Calculated properties

| Compound | Symmetry | Method | Remark | ΔH<sub>mix</sub> from the Fd-3m end members Ge and C [meV/atom] |
|---|---|---|---|---|
| Ge<sub>3</sub>C | P-4m2, #115 | LAK | doubtful: it includes the strain energy of another functional's geometry | 577.8 |